Calculated properties

Compound; System; Functional; Remark; Result
amorphous In-Ga-Zn oxide (In:Ga:Zn = 2:1:3); "O atom (neighbours Ga at 1.95 Å (which has 5 O), Zn at 2.11 Å (3 O), In at 2.34 Å (5 O), In at 2.36 Å (6 O), In at 2.46 Å (5 O); 2.1 Å from the defect) at an O vacancy (charge 0; the missing O was bonded to 2 In and 1 Zn; nearest metals Zn at 1.3 Å, In at 2.1 Å, In at 2.2 Å, Ga at 2.9 Å and Ga at 3.0 Å)"; r²SCAN with half a core hole; "such values missed their lab check; a learned potential made the glass"; "E_onset(with defect) − E_onset(without defect) for the same atom's O K-edge absorption -0.43 eV; O K-edge XAS centroid shift vs. the same atom in the defect-free structure -0.53 eV"
indium zinc oxide (amorphous, 1 In per 5 Zn); "O atom (neighbours Zn at 1.94 Å (which has 4 O), Zn at 2.02 Å (4 O), In at 2.11 Å (5 O), In at 2.31 Å (5 O); 2.4 Å from the defect) at an O vacancy (charge +2; the missing O was bonded to 2 In and 2 Zn; nearest metals Zn at 2.3 Å, Zn at 2.4 Å, In at 2.4 Å, In at 2.7 Å and Zn at 2.9 Å)"; LAK with a full core hole on r²SCAN geometries; "such values missed their lab check; a learned potential made the glass"; "E_onset(with defect) − E_onset(without defect) for the same atom's O K-edge absorption 0.00 eV; O K-edge XAS centroid shift vs. the same atom in the defect-free structure -0.32 eV"
Ga₂O₃ in the amorphous state; "O atom (of a hydroxyl; neighbours Ga at 1.91 Å (which has 4 O), Ga at 2.05 Å (6 O), Ga at 2.30 Å (6 O); H at 0.976 Å; 0.98 Å from the defect) at interstitial H (charge +1; as a hydroxyl; nearest metals Ga at 2.3 Å, Ga at 2.4 Å, Ga at 2.7 Å, Ga at 2.7 Å and Ga at 3.0 Å)"; r²SCAN with a full core hole; "such values missed their lab check; a learned potential made the glass"; "E_onset(with defect) − E_onset(without defect) for the same atom's O K-edge absorption 1.70 eV; O K-edge XAS centroid shift vs. the same atom in the defect-free structure 0.50 eV"
indium zinc oxide (amorphous, 5 In per 1 Zn); "O atom (neighbours Zn at 1.99 Å (which has 4 O), In at 2.10 Å (5 O), In at 2.20 Å (5 O), In at 2.38 Å (5 O); 3.97 Å from the defect) at an O vacancy (charge +2; the missing O was bonded to 4 In; nearest metals In at 2.2 Å, In at 2.2 Å, In at 2.4 Å, In at 2.4 Å and In at 3.0 Å)"; r²SCAN with half a core hole; "such values missed their lab check; a learned potential made the glass"; "E_onset(with defect) − E_onset(without defect) for the same atom's O K-edge absorption -0.01 eV; O K-edge XAS centroid shift vs. the same atom in the defect-free structure -0.11 eV"
a-InGaZnO (In:Ga:Zn = 5:1:3); "O atom (neighbours Zn at 1.93 Å (which has 4 O), Zn at 1.97 Å (4 O), Zn at 1.98 Å (4 O), In at 2.40 Å (5 O); 3.06 Å from the defect) at an O vacancy (charge 0; the missing O was bonded to 3 In and 1 Zn; nearest metals Zn at 1.7 Å, In at 2.0 Å, In at 2.2 Å, In at 2.8 Å and Zn at 3.0 Å)"; r²SCAN with a full core hole; "such values missed their lab check; a learned potential made the glass; it may ionize in a larger cell"; "E_onset(with defect) − E_onset(without defect) for the same atom's O K-edge absorption -0.28 eV; O K-edge XAS centroid shift vs. the same atom in the defect-free structure -0.03 eV"
a-InGaZnO (In:Ga:Zn = 1:3:6); "O atom (of a hydroxyl; neighbours Ga at 1.86 Å (which has 4 O), Zn at 1.97 Å (4 O); H at 1.018 Å; 1.02 Å from the defect) at interstitial H (charge +1; as a hydroxyl; nearest metals Ga at 2.2 Å, Zn at 2.3 Å, Zn at 2.3 Å, Zn at 2.7 Å and Zn at 2.8 Å)"; LAK with a full core hole on r²SCAN geometries; "such values missed their lab check; a learned potential made the glass; includes a lasting rearrangement of the glass"; "E_onset(with defect) − E_onset(without defect) for the same atom's O K-edge absorption 1.56 eV; O K-edge XAS centroid shift vs. the same atom in the defect-free structure 1.18 eV"
a-InGaZnO (In:Ga:Zn = 2:2:1); "O atom (of a hydroxyl; neighbours In at 2.16 Å (which has 5 O), In at 2.24 Å (6 O), In at 2.30 Å (6 O); H at 1.020 Å; 1.02 Å from the defect) at interstitial H (charge +1; as a hydroxyl; nearest metals In at 2.3 Å, In at 2.6 Å, In at 2.7 Å, In at 2.7 Å and Ga at 3.0 Å)"; r²SCAN with half a core hole; "such values missed their lab check; a learned potential made the glass; includes a lasting rearrangement of the glass"; "E_onset(with defect) − E_onset(without defect) for the same atom's O K-edge absorption 2.12 eV; O K-edge XAS centroid shift vs. the same atom in the defect-free structure 1.77 eV"
melt-quenched amorphous InGaZnO₄ (quench rate 270 K/ps); "O atom (of a hydroxyl; neighbours Zn at 2.06 Å (which has 4 O), In at 2.11 Å (5 O), Zn at 2.26 Å (5 O); H at 0.978 Å; 0.98 Å from the defect) at interstitial H (charge +1; as a hydroxyl; nearest metals Zn at 2.2 Å, Ga at 2.4 Å, Zn at 2.6 Å, Zn at 2.7 Å and In at 2.7 Å)"; LAK with a full core hole on r²SCAN geometries; "such values missed their lab check; a learned potential made the glass"; "E_onset(with defect) − E_onset(without defect) for the same atom's O K-edge absorption 1.65 eV; O K-edge XAS centroid shift vs. the same atom in the defect-free structure 0.76 eV"
a-InGaZnO (In:Ga:Zn = 5:1:6); "O atom (neighbours In at 2.06 Å (which has 6 O), In at 2.08 Å (5 O), In at 2.14 Å (6 O); 3.62 Å from the defect) at an O vacancy (charge 0; the missing O was bonded to 4 Zn; nearest metals Zn at 1.5 Å, Zn at 1.6 Å, Zn at 1.7 Å, Zn at 2.9 Å and Zn at 3.2 Å)"; r²SCAN with half a core hole; "such values missed their lab check; a learned potential made the glass"; "E_onset(with defect) − E_onset(without defect) for the same atom's O K-edge absorption -0.49 eV; O K-edge XAS centroid shift vs. the same atom in the defect-free structure 0.10 eV"
a-InGaZnO (In:Ga:Zn = 2:1:1); "O atom (neighbours In at 2.09 Å (which has 5 O), In at 2.13 Å (4 O), In at 2.29 Å (6 O), In at 2.30 Å (6 O); 2.55 Å from the defect) at an O vacancy (charge +2; the missing O was bonded to 3 In; nearest metals In at 2.2 Å, In at 2.5 Å, Ga at 2.7 Å, Zn at 2.7 Å and Zn at 2.8 Å)"; r²SCAN with a full core hole; "such values missed their lab check; a learned potential made the glass; includes a lasting rearrangement of the glass"; "E_onset(with defect) − E_onset(without defect) for the same atom's O K-edge absorption -0.33 eV; O K-edge XAS centroid shift vs. the same atom in the defect-free structure -0.09 eV"
amorphous Ga-Zn oxide (Ga:Zn = 1:5); "O atom (of a hydroxyl; neighbours Ga at 1.93 Å (which has 4 O), Zn at 2.07 Å (4 O), Zn at 2.31 Å (5 O); H at 0.969 Å; 0.97 Å from the defect) at interstitial H (charge +1; as a hydroxyl; nearest metals Ga at 2.5 Å, Zn at 2.6 Å, Zn at 2.9 Å, Zn at 2.9 Å and Zn at 3.0 Å)"; r²SCAN with a full core hole; "such values missed their lab check; a learned potential made the glass"; "E_onset(with defect) − E_onset(without defect) for the same atom's O K-edge absorption 1.89 eV; O K-edge XAS centroid shift vs. the same atom in the defect-free structure 0.99 eV"
a-InGaZnO (In:Ga:Zn = 3:2:1); "O atom (neighbours Zn at 1.99 Å (which has 4 O), In at 2.16 Å (5 O), In at 2.17 Å (6 O), In at 2.46 Å (3 O); 2.4 Å from the defect) at an O vacancy (charge 0; the missing O was bonded to 3 In and 1 Ga; nearest metals In at 1.4 Å, Ga at 2.1 Å, In at 2.3 Å, In at 2.6 Å and Zn at 3.3 Å)"; r²SCAN with half a core hole; "such values missed their lab check; a learned potential made the glass; it may ionize in a larger cell"; "E_onset(with defect) − E_onset(without defect) for the same atom's O K-edge absorption -0.17 eV; O K-edge XAS centroid shift vs. the same atom in the defect-free structure -0.34 eV"
indium gallium oxide (amorphous, 2 In per 1 Ga); "O atom (neighbours Ga at 2.07 Å (which has 6 O), In at 2.11 Å (6 O), In at 2.14 Å (6 O), In at 2.42 Å (7 O); 3.67 Å from the defect) at an O vacancy (charge +2; the missing O was bonded to 2 In and 2 Ga; nearest metals In at 1.8 Å, Ga at 2.1 Å, In at 2.2 Å, Ga at 2.6 Å and Ga at 3.4 Å)"; r²SCAN with a full core hole; "such values missed their lab check; a learned potential made the glass; includes a lasting rearrangement of the glass"; "E_onset(with defect) − E_onset(without defect) for the same atom's O K-edge absorption 0.30 eV; O K-edge XAS centroid shift vs. the same atom in the defect-free structure -0.13 eV"
gallium zinc oxide (amorphous, 2 Ga per 1 Zn); "O atom (of a hydroxyl; neighbours Ga at 1.90 Å (which has 4 O), Zn at 2.11 Å (5 O), Zn at 2.14 Å (5 O); H at 1.000 Å; 1.0 Å from the defect) at interstitial H (charge +1; as a hydroxyl; nearest metals Ga at 2.3 Å, Zn at 2.4 Å, Ga at 2.5 Å, Ga at 2.5 Å and Zn at 2.6 Å)"; r²SCAN with half a core hole; "such values missed their lab check; a learned potential made the glass"; "E_onset(with defect) − E_onset(without defect) for the same atom's O K-edge absorption 2.12 eV; O K-edge XAS centroid shift vs. the same atom in the defect-free structure 1.03 eV"
amorphous In-Ga-Zn oxide (In:Ga:Zn = 4:1:1); O atom (of those within 4 Å) whose 1s level changes most at an O vacancy (charge 0); r²SCAN with a full core hole; "such values missed their lab check; a learned potential made the glass; some sites may ionize in a larger cell; some sites aren't minima in HSE06; some sites include a lasting rearrangement of the glass"; "site-averaged O K-edge onset shift ΔE_onset (25 sites, relative to the same atom in the defect-free cell) -0.29 eV; change in onset energy of an atom's O K-edge absorption on introducing the defect, lowest of 25 sites -0.89 eV; shift in the O K-edge onset energy relative to the same atom in the defect-free structure, highest value among 25 sites 0.50 eV; spread (1 s.d.) of the X-ray absorption onset shift at the oxygen K edge among 25 sites 0.33 eV; O K-edge onset shift relative to the same atom without the defect, averaged over the 4 sites bonded to 2 In and 1 Ga -0.22 eV; O K-edge onset shift relative to the same atom without the defect, averaged over the 3 sites bonded to 2 In and 1 Zn -0.50 eV"